DFT results

CuBa2O3 (Immm, No. 71), aluminum at the copper position (Al(Cu)), 1/5 substitution / r2SCAN+D4 / substitution energy: -3.90 eV
ZnHg5SeTe5 (P1, No. 1), arsenic at the tellurium position (As(Te)) (site 4 of 5), 1/15 substitution / r2SCAN+SOC (remark: doubtful: it includes the strain energy of another functional's geometry) / substitution energy: 0.84 eV
CuMg5O6 (C2/m, No. 12), gold at the copper position (Au(Cu)), 1/4 substitution / r2SCAN+rVV10 / substitution energy: 3.09 eV
Sn5Ge8Si (Cm, No. 8), antimony at the tin position (Sb(Sn)) (site 2 of 5), 1/15 substitution / GGA-PBEsol / substitution energy: 0.48 eV
stannite copper cadmium germanium selenide, boron at the germanium position (B(Ge)), 1/8 substitution / SevenNet-0 (machine-learned potential) / substitution energy: 0.81 eV
Al3GaSc2N6 (P4mm, No. 99), titanium at the scandium position (Ti(Sc)) (site 1 of 2), 1/8 substitution / r2SCAN+SOC / substitution energy: 0.57 eV
AlCoLa (Pbcm, No. 57), iridium at the cobalt position (Ir(Co)), 1/8 substitution / vdW-DF-C09 (remark: doubtful: it includes the strain energy of another functional's geometry) / substitution energy: -1.22 eV
SnSe (stannous selenide) (I4/mmm, No. 139), bismuth at the selenium position (Bi(Se)), 1/18 substitution / DFT-LDA (remark: doubtful: it includes the strain energy of another functional's geometry) / substitution energy: 1.18 eV
TlLu3C (Pm-3m, No. 221), chlorine at the carbon position (Cl(C)), 1/8 substitution / r2SCAN meta-GGA / substitution energy: 0.29 eV
PtIr3Ca2Si4 (C222, No. 21), gallium at the silicon position (Ga(Si)) (site 2 of 3), 1/12 substitution / SCAN+rVV10 (remark: doubtful: it includes the strain energy of another functional's geometry) / substitution energy: 0.53 eV
CsHg (P-1), Zn substituting for Hg (9-fold site), 1 in 16 / r2SCAN meta-GGA / substitution energy: 0.80 eV
2H-tantalum(IV) selenide (P6_3/mmc, No. 194), antimony at the selenium position (Sb(Se)), 1/16 substitution / MACE-MPA-0 (machine-learned potential) (remark: doubtful: it includes the strain energy of another functional's geometry) / substitution energy: 1.60 eV